{"formula": "4H-SiC", "case": "C-site vacancy next to a vanadium atom occupying a Si lattice site, 4H polytype, charge +2, spin 1/2, on the hexagonal site of C and the quasi-cubic site of Si, about Cs symmetry, nucleus: Si with 4 C at 1.88 to 1.91 Å, 3.31 Å from the atom with the most spin", "xc": "DD-PBE0 on HSE06 geometries", "remark": "the isotropic part lacks core polarization", "²⁹Si isotropic hf coupling (Axx + Ayy + Azz)/3 [MHz]": -27.7, "silicon-29 dipolar hyperfine coupling constant (A∥ − A_iso)/2 [MHz]": -2.02}